Computed values

At the DFT (r2SCAN) level, an O vacancy with added 2 F near the interface of amorphous Al2O3 on amorphous InGaZnO4 (6.6 Å into the amorphous InGaZnO4 from interface 2) (remark: one site in one model; shallow levels aren't counted) shows a q for E_VBM ≤ E_F ≤ E_CBM in a-InGaZnO4 of 0.00 e.

At the DFT (r2SCAN) level, the H interstitial at the a-SiO2/a-InGaZnO4 interface, structural model 2 (4.0 Å deep in the amorphous SiO2 measured from interface #2, number of bonds: 1 to O for charge +1 e, 1 to Si for charge -1 e) (remark: one site in one model; shallow levels aren't counted; its depth differs with its charge) shows a q for E_VBM ≤ E_F ≤ E_CBM in a-InGaZnO4 of 1 e.

According to TASK, V_O–2H complex near the interface of a-HfO2 on a-InGaZnO4 (5.7 Å from interface 1 on the amorphous HfO2 side) (remark: one site in one model; shallow levels aren't counted; the passivant doesn't stay bonded at the defect; includes a wider rearrangement of the stack) has a q for E_VBM ≤ E_F ≤ E_CBM in a-InGaZnO4 of 4 e.